Calculated properties

Q: What does r2SCAN+DMFT at 600 K, paramagnetic give for the yttrium nickel oxide YNiO<sub>3</sub> (space group #62) (double counting: following, bands: r2scan, kelvin: 600)?
A: The largest dynamically screened local magnetic moment along a single axis in the paramagnetic phase (DMFT) is 1.59 μB and the largest unscreened (instantaneous) local moment along one axis within DMFT is 1.73 μB.

Task: estimate the r2SCAN+DMFT at 600 K with U = 8.7 eV, paramagnetic result for the sodium gadolinium copper fluoride NaGdCu<sub>2</sub>F<sub>8</sub> (space group #97) (u: 8.7, double counting: following, bands: r2scan, kelvin: 600).
Answer: largest dynamically screened local magnetic moment along a single axis in the paramagnetic phase (DMFT) 0.93 μB and largest unscreened (instantaneous) local moment along one axis within DMFT 0.97 μB

Q: What does r2SCAN+DMFT at 600 K, paramagnetic give for the magnesium aluminum chromium sulfide Mg<sub>2</sub>AlCr<sub>3</sub>S<sub>8</sub> (space group #166)?
A: The largest dynamically screened local magnetic moment along a single axis in the paramagnetic phase (DMFT) is 3.10 μB.

Task: estimate the r2SCAN+DMFT at 600 K, paramagnetic result for the nickel vanadium oxide NiVO<sub>4</sub> (space group #15) (double counting: following, bands: r2scan, kelvin: 600).
Answer: largest dynamically screened local magnetic moment along a single axis in the paramagnetic phase (DMFT) 0.90 μB

Q: What does r2SCAN+DMFT at 600 K, paramagnetic give for the magnesium nickel oxide MgNi<sub>2</sub>O<sub>4</sub> (space group #141) (double counting: following, bands: r2scan, kelvin: 600)?
A: The largest dynamically screened local magnetic moment along a single axis in the paramagnetic phase (DMFT) is 0.96 μB and the largest unscreened (instantaneous) local moment along one axis within DMFT is 1.29 μB.

Q: What does r2SCAN+DMFT at 600 K with a fixed double counting, paramagnetic give for Cu3Au-type MnNi<sub>3</sub>?
A: The largest dynamically screened local magnetic moment along a single axis in the paramagnetic phase (DMFT) is 3.30 μB.